First-principles data

## monoclinic Ga2PAs (space group Cm)
DFT-r2SCAN results
remark: without LO-TO splitting
maximum zone-center phonon frequency (no LO-TO splitting): 369 cm^-1

## HfNb2MoAs4 (space group Pmm2)
PET-OMAD-S (machine-learned potential) results
remark: without LO-TO splitting
maximum zone-center phonon frequency (no LO-TO splitting): 275 cm^-1

## tetragonal Ta5WCr4 (space group P4/mmm)
DFT-PBEsol results
remark: without LO-TO splitting
maximum zone-center phonon frequency (no LO-TO splitting): 284 cm^-1

## tetragonal In4SnSb2Se (space group I-42m)
MACE-MPA-0 (machine-learned potential) results
remark: without LO-TO splitting
maximum zone-center phonon frequency (no LO-TO splitting): 179 cm^-1

## trigonal PtCo4Ni (space group P3m1)
MACE-MPA-0 (machine-learned potential) results
remark: without LO-TO splitting
maximum zone-center phonon frequency (no LO-TO splitting): 252 cm^-1

## monoclinic Al2SSeTe (space group Cm)
DFT-PBEsol results
remark: doubtful: two programs disagree under PBEsol; without LO-TO splitting
maximum zone-center phonon frequency (no LO-TO splitting): 409 cm^-1

## tetragonal LaAuIn5 (space group P4/mmm)
SevenNet-0 (machine-learned potential) results
remark: without LO-TO splitting
maximum zone-center phonon frequency (no LO-TO splitting): 120 cm^-1

## tetragonal BaAgPS4 (space group I-4)
DFT-PBEsol results
remark: doubtful: it relaxed to a cell whose proportions differ from the given one's by over 8%; without LO-TO splitting
maximum zone-center phonon frequency (no LO-TO splitting): 527 cm^-1

## trigonal GaB2NSb2 (space group P3m1)
DFT-PBEsol results
remark: without LO-TO splitting
maximum zone-center phonon frequency (no LO-TO splitting): 868 cm^-1

## Ta3Nb4Co6 (space group R-3m)
MACE-MPA-0 (machine-learned potential) results
remark: without LO-TO splitting
maximum zone-center phonon frequency (no LO-TO splitting): 259 cm^-1

## trigonal SrGe2Te3 (space group P-3m1)
DFT-PBEsol results
remark: without LO-TO splitting
maximum zone-center phonon frequency (no LO-TO splitting): 164 cm^-1

## cubic PbNbO3 (space group Pm-3m)
DFT-PBEsol results
remark: without LO-TO splitting
maximum zone-center phonon frequency (no LO-TO splitting): 552 cm^-1

## tetragonal Pt6CoSi7 (space group P4/mmm)
DFT-PBEsol results
remark: without LO-TO splitting
maximum zone-center phonon frequency (no LO-TO splitting): 399 cm^-1

## Li8Zn (space group I4/mmm)
AM05 results
remark: without LO-TO splitting
maximum zone-center phonon frequency (no LO-TO splitting): 369 cm^-1

## tetragonal KHg4Bi3 (space group P4/mmm)
PET-OMat-S (machine-learned potential) results
remark: without LO-TO splitting
maximum zone-center phonon frequency (no LO-TO splitting): 106 cm^-1

## rhombohedral C4F6 (space group R-3m)
SevenNet-l3i5+D3(BJ) (machine-learned potential) results
remark: without LO-TO splitting
maximum zone-center phonon frequency (no LO-TO splitting): 2064 cm^-1